First-principles data

Task: estimate the DFT (LDA) result for the Cs2F6Pb (10-10) surface [#164] (11.1 Å thick layer).
Answer: ionization potential 7.57 eV

Task: estimate the DFT (LDA) result for Mg2Hg4MnZnTe8 [I-42m].
Answer: largest atomic spin magnetic moment 4.400 μB

Task: estimate the SOGGA result for the Mn3NaO6 (010) surface [#12] (16.9 Å thick layer).
Answer: net spin moment 0.90 μ_B/atom

Q: What does DFT-r2SCAN give for the SnTe3 (100) surface [#129] (4.4 Å thick layer)?
A: The mean nearest-neighbour distance is 2.827 Å, the height difference between the highest and lowest nuclei in the film is 2.494 Å and the minimum distance between any two atoms is 2.715 Å.

Q: What does PET-OMat-S (machine-learned potential) give for Co substituting for Cu in Ta4CuGa [I422] (1 in 4)?
A: The substitution energy E_sub is -0.61 eV.

Q: What does optPBE-vdW give for neutral aluminum on the ruthenium site (Al_Ru) (next to 6 Al, 2 P and 6 Ru) in Al5PRu6 [#71] (supercell size: 24 atoms, reference: pure elements) (remark: doubtful: it includes the strain energy of another functional's geometry)?
A: The defect formation enthalpy ΔH_f is 0.11 eV.

Task: estimate the HISS result for the (10-10) surface of YPd2Si [P63/mmc] (3.7 Å film) (remark: doubtful: it includes the strain energy of another functional's geometry).
Answer: surface energy γ 1.73 J/m2

Q: What does DFT-r2SCAN give for a neutral Ga vacancy in CaGa2O4 [Fd-3m] (28-atom cell)?
A: The net magnetic moment of the simulation cell (spin only) is 3 μB and the largest atomic spin magnetic moment is 0.476 μB.

Q: What does PET-OMat-S (machine-learned potential) give for a neutral zinc self-interstitial (Zn_i) in I3SbZn3 [#6] (supercell size: 28 atoms, reference: pure elements)?
A: The defect formation enthalpy ΔH_f is 1.33 eV.

Q: What does DFT-r2SCAN give for a neutral silicon vacancy (V_Si) (9-fold site) in BaPd6Si4 [#187] (supercell size: 33 atoms, reference: pure elements)?
A: The defect formation enthalpy ΔH_f is 1.80 eV.

Q: What does DFT-r2SCAN give for mercury on the zinc site (Hg_Zn) in CuGaY4Zn2 [#166] (1 in every 8 substituted)?
A: The unit-cell parameter a is 5.024 Å, the c-axis length is 24.62 Å, the mean distance between the dopant and its 8 nearest neighbours is 3.132 Å and the relative change in mean atomic volume is 0.868 %.

Task: estimate the DFT-r2SCAN result for a neutral palladium vacancy (Vac_Pd) in CuPdV3 [#107] (supercell size: 25 atoms, reference: pure elements).
Answer: defect formation enthalpy ΔH_f 2.03 eV

Task: estimate the DFT-HSE06 result for the Al3Co2Mn (110) surface [#123] (4.0 Å thick layer).
Answer: D(E) averaged from about 0.2 eV below to about 0.2 eV above E_F 0.248 states/eV per atom, spin polarisation of the electronic states near the Fermi level -22.27 % and largest atomic spin magnetic moment 4.025 μB

Q: What does DFT-r2SCAN give for AlCoPtTi [#160]?
A: The unit-cell parameter a is 4.290 Å and the c-axis length is 10.50 Å.

Task: estimate the DFT-HSE06 result for neutral silver on the rhodium site (Ag_Rh) in Ag3Mg4Rh2 [#164] (supercell size: 36 atoms, reference: pure elements) (remark: doubtful: it includes the strain energy of another functional's geometry).
Answer: defect formation enthalpy ΔH_f 0.92 eV

Task: estimate the r²SCAN+D3(BJ)-ATM result for neutral aluminum on the titanium site (Al_Ti) in Al2Cl8Ti [#15] (cell size N_atoms = 44).
Answer: calculated max. energy gap near E_F 3.128 eV and calculated ε(lowest unoccupied) − ε(highest occupied) 1.067 eV

Task: estimate the DFT-PBEsol result for the MoV3W3 (010) surface [#2] (12.6 Å thick layer).
Answer: work function Φ 4.17 eV

Q: What does DFT-HSE06 give for Mg2Pb5Se7 [#2]?
A: The calculated max. energy gap near E_F is 1.057 eV and the calculated ε(lowest unoccupied) − ε(highest occupied) is 1.057 eV.

Task: estimate the HISS result for the (110) surface of Y5CuGa4 [P4/mmm] (4.9 Å film).
Answer: D(E) averaged from about 0.2 eV below to about 0.2 eV above E_F 0.638 states/eV per atom

Task: estimate the GLLB-SC result for Ga4P3Sb [Cm].
Answer: calculated E_g^dir 0.732 eV

Task: estimate the DFT-r2SCAN result for In2NaNi2 [#2].
Answer: D(E) averaged from about 0.4 eV below to about 0.4 eV above E_F 0.573 states/eV per atom, Hill shear modulus 20.34 GPa, Hill Young's modulus E_H 54.73 GPa, Poisson's ratio (Voigt–Reuss–Hill average) 0.345, polycrystalline longitudinal elastic wave velocity v_l 3.722 km/s and aggregate shear-wave velocity V_S 1.810 km/s

Q: What does r²SCAN+rVV10+SOC give for lithium on the magnesium site (Li_Mg) (next to 8 Mg and 6 Zn) in Mg4Zn3 [#148] (1 in every 16 substituted)?
A: The substitution energy E_sub is -0.46 eV.

Task: estimate the DFT-PBEsol result for Sn5GeSi2C4 [P1].
Answer: D(E) averaged from about 0.4 eV below to about 0.4 eV above E_F 0.224 states/eV per atom and excess enthalpy over a mechanical mixture of Cm Ge3SiC2 and Cm Sn3SiC2 27.65 meV atom⁻¹

Q: What does HSE06+D3(BJ) give for Hf2S3Se3V [#8]?
A: The net spin moment is 0.11 μ_B/atom.